First-principles data

With MACE-MPA-0 (machine-learned potential), we obtain for Ba3NbO8Ta [R3m] an enthalpy of formation of -3.06 eV/atom.

With DFT-PBEsol, we obtain for C2GaHf4P [P-6m2] a lowest optical-branch frequency at the BZ center (negative for an imaginary mode) of 69.59 cm⁻¹.

With r2SCAN+D3(BJ), we obtain for F2HLa [R3m] an enthalpy of formation of -3.12 eV/atom.

Calculations on MgRhZn [P-62m] with BLYP yield an enthalpy of formation of -0.47 eV/atom.